Simulation summary

r2SCAN+rVV10 predicts that C13H10I2N2O (space group C2/c) has a formation enthalpy of -0.1 eV per atom.

DFT-r2SCAN gives NbNiRuZn (space group I-4m2) a formation enthalpy of -0.3 eV per atom.

r2SCAN+U gives Cu2Mn3V(PO4)6 (space group P1) a formation enthalpy of -2.2 eV per atom.

r2SCAN+U predicts that O11PuTa4 (space group P6322) has a formation enthalpy of -3.3 eV per atom.

DFT-r2SCAN predicts that Al8Hf3Zr (space group P3m1) has a formation enthalpy of -0.5 eV per atom.

DFT-r2SCAN predicts that Ag2Ba2Na (space group P4/mbm) has a formation enthalpy of -0.2 eV per atom.

r2SCAN+rVV10 predicts that Li2NpRb2Te4 (space group C2/m) has a formation enthalpy of -1.3 eV per atom.

r2SCAN+rVV10 predicts that C6H14N8NiO2 (space group P21/c) has a formation enthalpy of -0.1 eV per atom.

r2SCAN+rVV10 predicts that Ca3Sb3Tm (space group Cc) has a formation enthalpy of -1.3 eV per atom.

DFT-r2SCAN predicts that MnCoSb2 (space group Pmma) has a formation enthalpy of -0.1 eV per atom.

DFT-r2SCAN predicts that GdGePt (space group Pnma) has a formation enthalpy of -1.2 eV per atom.

DFT-r2SCAN gives AgSn3Y3 (space group C2/m) a formation enthalpy of -0.7 eV per atom.

DFT-r2SCAN gives Ca3NiGa2 (space group Pnma) a formation enthalpy of -0.4 eV per atom.

DFT-r2SCAN predicts that LaAu2In2 (space group I4/mmm) has a formation enthalpy of -0.7 eV per atom.

DFT-r2SCAN predicts that Ba2Ge2NNi2 (space group C2/m) has a formation enthalpy of -0.6 eV per atom.

r2SCAN+rVV10 gives AsIF8 (space group C2/c) a formation enthalpy of -2.0 eV per atom.

DFT-r2SCAN gives Sr2PdCu3Ga4 (space group P-4m2) a formation enthalpy of -0.4 eV per atom.

DFT-r2SCAN gives K2CaPbF6 (space group P21/c) a formation enthalpy of -3.2 eV per atom.

DFT-r2SCAN predicts that BiPd14Y (space group P4/mmm) has a formation enthalpy of -0.3 eV per atom.

DFT-r2SCAN predicts that CoMn2S4 (space group Fd-3m) has a formation enthalpy of -0.8 eV per atom.

r2SCAN+rVV10 predicts that Br4InRb2Tl (space group P2/m) has a formation enthalpy of -1.4 eV per atom.

r2SCAN+rVV10 gives C17H14AuClN2 (space group P-1) a formation enthalpy of 0.0 eV per atom.

r2SCAN+rVV10 gives InLaMnSe3 (space group Pnma) a formation enthalpy of -1.3 eV per atom.

DFT-r2SCAN predicts that CoIr2 (space group P-62m) has a formation enthalpy of 0.1 eV per atom.